Relaxed structures from a DFT study of Mn at the (21-31) twin boundary in hcp Ru

They can include metastable forms and reference structures, such as a clean host or a free molecule. Learned potentials proposed many of the starting structures, and made any amorphous part.

A slab (MnRu167, net moment 0.8 μB), relaxed in r2SCAN with the first 24 atoms held:
168
Lattice="8.6692 6.1701 0 -6.474 6.1701 0 0 0 36.56" pbc="T T F"
Ru -3.426 5.297 16.71
Ru 1.621 5.297 16.71
Ru 6.669 5.297 16.71
Ru -2.357 2.965 16.772
Ru 2.691 2.965 16.772
Ru 1.265 9.135 16.772
Ru 0.242 3.263 17.549
Ru -1.184 9.433 17.549
Ru 3.864 9.433 17.549
Ru -5.107 6.9 17.895
Ru -0.059 6.9 17.895
Ru 4.989 6.9 17.895
Ru -2.416 6.271 18.692
Ru 2.632 6.271 18.692
Ru 7.679 6.271 18.692
Ru -1.924 2.556 19.03
Ru 3.123 2.556 19.03
Ru 1.697 8.726 19.03
Ru -0.541 4.71 19.712
Ru 4.506 4.71 19.712
Ru 3.08 10.88 19.712
Ru 0.541 2.297 19.809
Ru -0.885 8.467 19.809
Ru 4.162 8.467 19.809
Ru -5.608 5.984 6.496
Ru -0.558 5.985 6.495
Ru 4.487 5.987 6.495
Ru 0.581 3.578 6.623
Ru -0.849 9.741 6.618
Ru 4.19 9.738 6.617
Ru -1.927 3.941 7.257
Ru 3.121 3.945 7.254
Ru 1.694 10.115 7.256
Ru -0.892 1.53 7.419
Ru -2.324 7.699 7.422
Ru 2.721 7.699 7.424
Ru 1.645 1.749 8.11
Ru 0.218 7.921 8.115
Ru 5.268 7.924 8.111
Ru -3.783 5.563 8.196
Ru 1.265 5.564 8.198
Ru 6.31 5.567 8.197
Ru -1.262 5.819 8.943
Ru 3.785 5.819 8.943
Ru 2.359 11.989 8.944
Ru -0.165 3.41 9.082
Ru -1.592 9.583 9.081
Ru 3.455 9.583 9.081
Ru -2.701 3.725 9.814
Ru 2.347 3.725 9.815
Ru 0.919 9.895 9.814
Ru -3.04 7.486 9.977
Ru 2.008 7.486 9.979
Ru 7.056 7.487 9.978
Ru 0.909 1.616 10.703
Ru -0.517 7.786 10.702
Ru 4.531 7.787 10.702
Ru -4.491 5.385 10.828
Ru 0.557 5.385 10.828
Ru 5.604 5.386 10.828
Ru -1.967 5.671 11.559
Ru 3.081 5.671 11.559
Ru 1.655 11.841 11.559
Ru -0.89 3.261 11.706
Ru 4.159 3.26 11.706
Ru 2.732 9.431 11.706
Ru -3.419 3.568 12.402
Ru 1.629 3.568 12.401
Ru 0.203 9.739 12.402
Ru -3.765 7.316 12.572
Ru 1.283 7.316 12.572
Ru 6.331 7.316 12.571
Ru 0.184 1.429 13.315
Ru -1.242 7.599 13.315
Ru 3.806 7.599 13.315
Ru -5.232 5.205 13.444
Ru -0.184 5.205 13.444
Ru 4.863 5.205 13.444
Ru -2.7 5.504 14.168
Ru 2.348 5.505 14.168
Ru 7.395 5.504 14.167
Ru -1.617 3.084 14.281
Ru 3.431 3.084 14.281
Ru 2.005 9.254 14.281
Ru 0.882 3.382 14.972
Ru -0.545 9.553 14.972
Ru 4.503 9.553 14.971
Ru -4.456 7.173 15.223
Ru 0.592 7.173 15.223
Ru 5.639 7.173 15.223
Ru -0.496 1.285 15.957
Ru -0.884 5.069 16.048
Ru 4.163 5.07 16.049
Ru -1.922 7.455 15.956
Ru 3.125 7.455 15.956
Ru 2.737 11.24 16.049
Ru -3.023 4.407 20.519
Ru 2.024 4.406 20.522
Ru 0.597 10.577 20.518
Ru -4.125 6.786 20.628
Ru 0.923 6.786 20.632
Ru 5.971 6.786 20.627
Ru -0.169 0.355 21.377
Ru -1.595 6.525 21.379
Ru 3.453 6.526 21.377
Ru -1.253 2.75 21.594
Ru 3.794 2.749 21.593
Ru 2.368 8.918 21.593
Ru 1.265 2.455 22.279
Ru -0.16 8.625 22.279
Ru 4.888 8.623 22.277
Ru -4.869 4.861 22.372
Ru 0.179 4.861 22.375
Ru 5.226 4.863 22.369
Ru -2.345 4.567 23.114
Ru 2.701 4.567 23.112
Ru 1.276 10.737 23.109
Ru -3.411 6.969 23.259
Ru 1.637 6.968 23.259
Ru 6.684 6.969 23.261
Ru 0.54 0.504 23.98
Ru -0.885 6.673 23.982
Ru 4.158 6.674 23.981
Ru 3.083 9.097 24.149
Ru -0.54 2.927 24.151
Ru -1.964 9.095 24.152
Ru 1.989 2.624 24.861
Ru 0.566 8.791 24.86
Ru 5.611 8.794 24.861
Ru -4.139 5.029 24.991
Ru 0.916 5.034 25.012
Ru 5.959 5.031 24.991
Ru -1.616 4.743 25.733
Ru 3.438 4.739 25.735
Ru 2.011 10.909 25.73
Ru -2.684 7.148 25.86
Ru 2.369 7.14 25.878
Ru 7.412 7.143 25.86
Ru -5.204 6.845 26.581
Ru 4.894 6.845 26.576
Ru -0.168 6.852 26.589
Ru 3.796 9.25 26.749
Ru -1.249 9.251 26.745
Ru 0.178 3.088 26.753
Ru -2.338 2.775 27.478
Ru 2.709 2.778 27.47
Ru 1.28 8.953 27.48
Ru -3.427 5.174 27.616
Ru 1.608 5.175 27.595
Ru 6.668 5.189 27.61
Ru -0.518 1.118 28.449
Ru -0.892 4.921 28.364
Ru 4.154 4.911 28.351
Ru -1.96 7.279 28.439
Ru 3.106 7.294 28.448
Ru 2.712 11.094 28.353
Ru -4.48 7.036 29.139
Ru 0.535 7.092 29.133
Ru 5.601 7.056 29.133
Ru 0.933 3.231 29.295
Ru -0.492 9.501 29.313
Ru 4.574 9.472 29.302
Ru 3.466 2.915 29.922
Ru 2.012 9.113 29.935
Ru -1.612 2.916 29.953
Ru -2.719 5.35 30.066
Ru 7.373 5.36 30.067
Mn 2.277 5.382 30.172

A slab (MnRu167, net moment 5.4 μB), relaxed in r2SCAN with the first 24 atoms held:
168
Lattice="8.6692 6.1701 0 -6.474 6.1701 0 0 0 36.56" pbc="T T F"
Ru -3.426 5.297 16.71
Ru 1.621 5.297 16.71
Ru 6.669 5.297 16.71
Ru -2.357 2.965 16.772
Ru 2.691 2.965 16.772
Ru 1.265 9.135 16.772
Ru 0.242 3.263 17.549
Ru -1.184 9.433 17.549
Ru 3.864 9.433 17.549
Ru -5.107 6.9 17.895
Ru -0.059 6.9 17.895
Ru 4.989 6.9 17.895
Ru -2.416 6.271 18.692
Ru 2.632 6.271 18.692
Ru 7.679 6.271 18.692
Ru -1.924 2.556 19.03
Ru 3.123 2.556 19.03
Ru 1.697 8.726 19.03
Ru -0.541 4.71 19.712
Ru 4.506 4.71 19.712
Ru 3.08 10.88 19.712
Ru 0.541 2.297 19.809
Ru -0.885 8.467 19.809
Ru 4.162 8.467 19.809
Mn 0.631 3.529 6.489
Ru -5.61 5.991 6.503
Ru -0.679 5.958 6.494
Ru 4.503 5.989 6.493
Ru -0.815 9.745 6.622
Ru 4.197 9.744 6.617
Ru -1.915 3.986 7.236
Ru 3.171 3.928 7.288
Ru 1.694 10.117 7.253
Ru -0.928 1.51 7.431
Ru -2.319 7.703 7.426
Ru 2.73 7.698 7.415
Ru 1.66 1.769 8.097
Ru 0.227 7.915 8.109
Ru 5.252 7.922 8.119
Ru -3.785 5.569 8.201
Ru 1.246 5.552 8.204
Ru 6.315 5.57 8.206
Ru 3.782 5.816 8.94
Ru 2.355 11.985 8.948
Ru -1.26 5.823 8.968
Ru -0.172 3.43 9.106
Ru -1.579 9.581 9.094
Ru 3.454 9.582 9.08
Ru -2.71 3.721 9.815
Ru 2.338 3.732 9.806
Ru 0.922 9.891 9.818
Ru -3.04 7.491 9.99
Ru 2.006 7.479 9.968
Ru 7.054 7.484 9.973
Ru 0.91 1.616 10.693
Ru -0.521 7.785 10.701
Ru 4.529 7.786 10.706
Ru -4.49 5.389 10.827
Ru 0.559 5.382 10.828
Ru 5.603 5.384 10.834
Ru -1.966 5.671 11.562
Ru 3.079 5.671 11.56
Ru 1.656 11.842 11.559
Ru -0.887 3.258 11.687
Ru 4.157 3.263 11.706
Ru 2.729 9.429 11.705
Ru -3.417 3.568 12.399
Ru 1.631 3.566 12.404
Ru 0.202 9.738 12.403
Ru -3.767 7.314 12.571
Ru 1.283 7.319 12.573
Ru 6.329 7.315 12.574
Ru 0.183 1.432 13.313
Ru -1.244 7.6 13.315
Ru 3.804 7.598 13.315
Ru -5.232 5.205 13.445
Ru -0.185 5.205 13.446
Ru 4.863 5.206 13.446
Ru -2.701 5.504 14.168
Ru 2.348 5.504 14.168
Ru 7.396 5.503 14.169
Ru -1.617 3.085 14.278
Ru 3.431 3.085 14.283
Ru 2.005 9.254 14.28
Ru 0.882 3.382 14.97
Ru -0.544 9.553 14.972
Ru 4.504 9.552 14.97
Ru -4.457 7.173 15.224
Ru 0.591 7.173 15.222
Ru 5.64 7.174 15.22
Ru -0.497 1.286 15.953
Ru -0.885 5.069 16.048
Ru 4.163 5.07 16.049
Ru -1.923 7.455 15.957
Ru 3.125 7.455 15.957
Ru 2.737 11.24 16.049
Ru -3.024 4.407 20.518
Ru 2.024 4.407 20.519
Ru 0.597 10.577 20.518
Ru -4.125 6.786 20.627
Ru 0.923 6.786 20.627
Ru 5.971 6.786 20.627
Ru -0.169 0.356 21.378
Ru -1.595 6.526 21.378
Ru 3.452 6.526 21.378
Ru -1.253 2.749 21.593
Ru 3.795 2.749 21.593
Ru 2.368 8.919 21.593
Ru 1.266 2.454 22.278
Ru -0.16 8.624 22.278
Ru 4.888 8.624 22.278
Ru -4.869 4.863 22.371
Ru 0.179 4.862 22.371
Ru 5.226 4.862 22.37
Ru -2.346 4.566 23.112
Ru 2.702 4.566 23.112
Ru 1.276 10.736 23.111
Ru -3.411 6.968 23.261
Ru 1.637 6.968 23.261
Ru 6.684 6.968 23.261
Ru 0.538 0.504 23.981
Ru -0.888 6.674 23.982
Ru 4.16 6.674 23.981
Ru -0.538 2.926 24.152
Ru -1.964 9.095 24.153
Ru 3.084 9.095 24.153
Ru 1.99 2.623 24.861
Ru 0.563 8.793 24.86
Ru 5.612 8.793 24.861
Ru -4.137 5.031 24.992
Ru 0.91 5.031 24.992
Ru 5.958 5.031 24.991
Ru -1.613 4.742 25.731
Ru 3.434 4.742 25.731
Ru 2.008 10.912 25.731
Ru -2.682 7.146 25.863
Ru 2.365 7.145 25.862
Ru 7.413 7.146 25.862
Ru -5.205 6.845 26.582
Ru -0.158 6.846 26.582
Ru 4.89 6.844 26.583
Ru 0.178 3.086 26.747
Ru -1.247 9.256 26.748
Ru 3.801 9.256 26.747
Ru -2.333 2.773 27.479
Ru 2.714 2.773 27.479
Ru 1.289 8.94 27.479
Ru -3.43 5.179 27.616
Ru 1.618 5.179 27.615
Ru 6.666 5.178 27.617
Ru -0.522 1.112 28.445
Ru -0.904 4.926 28.361
Ru 4.146 4.922 28.361
Ru -1.946 7.285 28.449
Ru 3.1 7.281 28.45
Ru 2.719 11.094 28.359
Ru -4.492 7.056 29.137
Ru 0.564 7.057 29.143
Ru 5.606 7.056 29.139
Ru 0.951 3.302 29.302
Ru -0.473 9.469 29.301
Ru 4.574 9.473 29.304
Ru -1.593 2.931 29.943
Ru 3.446 2.927 29.944
Ru 2.032 9.108 29.938
Ru -2.727 5.348 30.066
Ru 2.322 5.344 30.064
Ru 7.372 5.345 30.066
